We ran r2SCAN on monoclinic RuAl₃ intermetallic in #15 and found that its density is 5.074 g/cm³, its mean distance to the nearest neighbour is 2.554 Å, its lattice constant a is 5.203 Å, its lattice constant b is 11.48 Å, its lattice constant c is 4.716 Å and its β of the conventional cell is 122.2 °. We ran r2SCAN on MgCdS2 in I-42d and found that its density is 3.479 g/cm³, its mean distance to the nearest neighbour is 2.471 Å, its lattice constant a is 5.764 Å, its lattice constant c is 11.54 Å and its mean distance from the S site to its 4 nearest neighbours is 2.498 Å. We ran PBEsol on monoclinic Sn₆SeTe₅ in #12 and found that its density is 6.534 g/cm³, its mean distance to the nearest neighbour is 3.063 Å, its lattice constant a is 7.629 Å, its lattice constant b is 13.21 Å, its lattice constant c is 7.641 Å and its β of the conventional cell is 109.4 °. We ran HSE06 on CsZnInBr4Cl2 in C2 and found that its density is 3.622 g/cm³, its mean distance to the nearest neighbour is 2.667 Å, its lattice constant a is 6.665 Å, its lattice constant b is 11.94 Å, its lattice constant c is 8.128 Å and its β of the conventional cell is 93.82 °. When orthorhombic Pb₃SiGe₄ in #38 is calculated with r2SCAN, the density is 6.729 g/cm³, the mean distance to the nearest neighbour is 2.578 Å, the lattice constant a is 4.324 Å, the lattice constant b is 8.610 Å, the lattice constant c is 12.47 Å and the mean distance from the Pb site to its 4 nearest neighbours is 2.761 Å. When PtCu in Pmmn is calculated with r2SCAN, the density is 15.76 g/cm³, the mean distance to the nearest neighbour is 2.565 Å, the lattice constant a is 2.707 Å, the lattice constant b is 3.792 Å, the lattice constant c is 5.311 Å and the mean distance from the Cu site to its 12 nearest neighbours is 2.667 Å. Experimentally, PtCu (hongshiite, R-3m) has a density of 15.75 g/cm³. We ran r2SCAN on orthorhombic TiVGaAl intermetallic in #47 and found that its density is 5.505 g/cm³, its mean distance to the nearest neighbour is 2.701 Å, its lattice constant a is 3.781 Å, its lattice constant b is 3.859 Å, its lattice constant c is 4.041 Å and its mean distance from the V site to its 12 nearest neighbours is 2.754 Å. When orthorhombic GaAlPBi in #25 is calculated with r2SCAN, the density is 5.443 g/cm³, the mean distance to the nearest neighbour is 2.498 Å, the lattice constant a is 4.155 Å, the lattice constant b is 4.159 Å, the lattice constant c is 5.943 Å and the mean distance from the Bi site to its 4 nearest neighbours is 2.676 Å. We ran r2SCAN on Zr2N in I41/amd and found that its density is 6.624 g/cm³, its mean distance to the nearest neighbour is 2.240 Å, its lattice constant a is 4.522 Å, its lattice constant c is 9.632 Å and its mean distance from the Zr site to its 3 nearest neighbours is 2.258 Å. When tetragonal yttrium zirconium antimonide YZrSb in #129 is calculated with r2SCAN, the density is 6.549 g/cm³, the mean distance to the nearest neighbour is 3.080 Å, the lattice constant a is 4.311 Å, the lattice constant c is 8.236 Å and the mean distance from the Sb site to its 9 nearest neighbours is 3.104 Å. When Hf2CrN in R-3m is calculated with r2SCAN, the density is 10.94 g/cm³, the mean distance to the nearest neighbour is 2.434 Å, the lattice constant a is 3.170 Å, the lattice constant c is 22.14 Å and the mean distance from the Hf site to its 3 nearest neighbours is 2.241 Å. We ran r2SCAN on orthorhombic NbAsS in #71 and found that its density is 6.283 g/cm³, its mean distance to the nearest neighbour is 2.536 Å, its lattice constant a is 3.545 Å, its lattice constant b is 4.990 Å, its lattice constant c is 11.95 Å and its mean distance from the As site to its 6 nearest neighbours is 2.623 Å. We ran r2SCAN on rhombohedral InGa₄Sb₂As₃ in #160 and found that its density is 5.430 g/cm³, its mean distance to the nearest neighbour is 2.532 Å, its lattice constant a is 4.199 Å, its lattice constant c is 51.79 Å and its mean distance from the Sb site to its 4 nearest neighbours is 2.662 Å. When trigonal SrHfAs₂O₈ in #164 is calculated with r2SCAN, the density is 4.983 g/cm³, the mean distance to the nearest neighbour is 1.790 Å, the lattice constant a is 5.455 Å, the lattice constant c is 7.032 Å and the mean distance from the As site to its 4 nearest neighbours is 1.679 Å. When ZrZn2Ga in Fm-3m is calculated with r2SCAN, the density is 7.315 g/cm³, the mean distance to the nearest neighbour is 2.781 Å, the lattice constant a is 6.422 Å and the mean distance from the Zn site to its 8 nearest neighbours is 2.781 Å. We ran r2SCAN on orthorhombic ordered Hg₀.₆Zn₀.₄S in #44 and found that its density is 6.394 g/cm³, its mean distance to the nearest neighbour is 2.403 Å, its lattice constant a is 3.997 Å, its lattice constant b is 20.11 Å, its lattice constant c is 5.769 Å and its mean distance from the S site to its 4 nearest neighbours is 2.474 Å. When Ti2IrCo5 in Amm2 is calculated with r2SCAN, the density is 10.27 g/cm³, the mean distance to the nearest neighbour is 2.479 Å, the lattice constant a is 4.109 Å, the lattice constant b is 5.151 Å, the lattice constant c is 8.904 Å and the mean distance from the Ti site to its 12 nearest neighbours is 2.570 Å. When tetragonal lithium aluminum fluoride Li₂AlF₅ in #123 is calculated with HSE06, the density is 2.271 g/cm³, the mean distance to the nearest neighbour is 1.972 Å, the lattice constant a is 5.319 Å, the lattice constant c is 3.511 Å and the mean distance from the Li site to its 10 nearest neighbours is 2.592 Å. When orthorhombic ordered Mo₀.₅W₀.₅Te₂ in #25 is calculated with r²SCAN+rVV10, the density is 7.729 g/cm³, the mean distance to the nearest neighbour is 2.720 Å, the mean distance from Mo to its 6 nearest neighbours is 2.720 Å and the mean distance from W to its 6 nearest neighbours is 2.721 Å. When tetragonal sodium aluminum fluoride Na₂AlF₅ in #123 is calculated with HSE06, the density is 2.564 g/cm³, the mean distance to the nearest neighbour is 2.001 Å, the lattice constant a is 5.513 Å, the lattice constant c is 3.579 Å and the mean distance from the Na site to its 10 nearest neighbours is 2.672 Å. When tetragonal copper mercury lead telluride Cu₂HgPbTe₄ in #121 is calculated with r2SCAN, the density is 6.965 g/cm³, the mean distance to the nearest neighbour is 2.658 Å, the lattice constant a is 6.295 Å, the lattice constant c is 12.58 Å and the mean distance from the Pb site to its 4 nearest neighbours is 2.928 Å. We ran r²SCAN+rVV10 on tetragonal strontium dicarbide in #136 and found that its density is 3.033 g/cm³, its mean distance to the nearest neighbour is 1.722 Å, its lattice constant a is 4.651 Å, its lattice constant c is 5.651 Å and its mean distance from the Sr site to its 2 nearest neighbours is 2.663 Å. Measurements on SrC2 (I4/mmm) find a density of 3.285 g/cm³ (X-ray). We ran r2SCAN on rhombohedral mercury lead sulfide HgPb₄S₅ in #166 and found that its density is 7.773 g/cm³, its mean distance to the nearest neighbour is 2.926 Å, its lattice constant a is 4.172 Å, its lattice constant c is 50.59 Å and its mean distance from the Hg site to its 6 nearest neighbours is 2.821 Å. When tetragonal SrLaRu₂Sn₂ intermetallic in #99 is calculated with r2SCAN, the density is 7.146 g/cm³, the mean distance to the nearest neighbour is 2.845 Å, the lattice constant a is 4.626 Å, the lattice constant c is 7.233 Å and the mean distance from the Sr site to its 10 nearest neighbours is 3.379 Å.